Simulation summary

BaSr3SeTe3 (space group Amm2), (010) in-plane biaxial strain of -1%; DFT (LDA); hole eff. mass (directional harmonic avg.) 0.377 m_e
TiNb3S4Se4 (space group P3m1), pressure: 3 GPa; HISS; magnetization M 0.24 μ_B/atom
AgCuAl2S4 (space group I-42m), (001) in-plane biaxial strain of +1.5%; DFT (r2SCAN); calculated bandgap 1.72 eV
Mg2YSbO6 (space group R3); DFT-PBEsol; electron band mass 0.43 m_e
Mn2Fe3Sn3 (space group Pmmm); mBEEF; density of states within about 0.2 eV of the Fermi energy 0.517 states/eV per atom; spin polarisation in the vicinity of the Fermi level -28.87 %; largest atomic spin magnetic moment 3.424 μ_B
cadmium iodide (CdI2), free-standing 2D crystal; DFT (r2SCAN); unit-cell edge length a 4.287 Å; mean nearest-neighbour distance 3.013 Å; vertical height h between the lowest and highest atoms 3.438 Å
Cd4HgS4Te (space group Cm), (001) in-plane biaxial strain of +0.8%; hybrid DFT (HSE06); cell volume per atom 27.5 Å³/atom
Pd2NiSn4 (space group R-3m); SevenNet-l3i5 (machine-learned potential); cell volume per atom 20.7 Å³/atom